## TaTi3C2Si2 (Pmm2)
GGA-PBEsol results
V/N: 13.5 A^3/atom

## V₃Ta₃N₁₀ (Amm2, No. 38), +1% biaxial strain in the (001) plane
r²SCAN results
lattice parameter a: 10.06 Å
cell length b: 3.873 Å
cell length c: 9.786 Å
ρ_calc: 7.276 g/cm³
avg. NN distance rNN: 1.906 Å
shortest center-to-vertex distance in the Ta coordination polyhedron: 1.994 Å

## WTe2 (P-6m2), -1% biaxial strain in the (0001) plane
r2SCAN+rVV10 results
average electron effective mass: 0.45 m₀

## CaS₂C₂O₆H₆ (R-3, No. 148)
r2SCAN+D3(BJ) results
calculated minimum direct band gap: 5.743 eV